{"compound": "tetragonal NiPd5Ti2", "space_group": "#139", "method": "LDA", "remark": "doubtful: it includes the strain energy of another functional's geometry", "ΔE_mix vs. Pm-3m TiNi3 and Pm-3m TiPd3 [meV/atom]": 28.12}
{"compound": "tetragonal NiPd2Ti", "space_group": "#123", "method": "RPA@r²SCAN", "ΔE_mix vs. Pm-3m TiNi3 and Pm-3m TiPd3 [meV/atom]": 23.66}